Computed values

Within HSEsol, Pb₄HfZrTi₂O₁₂ (I4mm) (remark: doubtful: it includes the strain energy of another functional's geometry) is found to have a mixing enthalpy with respect to P4mm Pb₂ZrTiO₆ and P4mm Pb₂HfTiO₆ of 0.080 meV atom⁻¹.